First-principles data

Formula, Space group, Method, Result
Bi2AgPd6, #12, DFT (r2SCAN), ρλ along the worst axis 21.6 ×10⁻¹⁶ Ω m²
Rh4TiHf2As4, #6, DFT (r2SCAN), ⟨q_Bader⟩(Hf) 1.76 e; ⟨q_Bader⟩(Ti) 1.44 e; ⟨q_Bader⟩(Rh) -0.66 e; ⟨q_Bader⟩(As) -0.58 e